Computed values

Cu2PtC6N8H6 [P-3m1, no. 164], neutral C(Cu) defect, 69-site supercell / HSE06+D3(BJ) / computed maximum gap around the Fermi energy 3.159 eV / computed energy gap between occupied and unoccupied states 3.159 eV / net magnetic moment of the simulation cell (spin only) 1 μB / largest single-site spin moment (m_max) 0.651 μB
InNbO4 [P2/c, no. 13], Cd(In) defect, 1 in every 4 substituted / DFT-r2SCAN / computed maximum gap around the Fermi energy 3.685 eV / computed energy gap between occupied and unoccupied states 0.000 eV